First-principles data

At the r2SCAN meta-GGA level, Sn4RuLi (space group I4/mcm, tetragonal) shows a superconducting energy gap of 0.094 meV, a London length λL of 64 nm, a coherence length ξ of 850 nm, a phonon-enhanced Sommerfeld coefficient of 7.3 mJ/(K² mol of formula units), a density of states at the Fermi level for both spins of 0.36 per eV per atom and a ħΩ_p of 3.7 eV.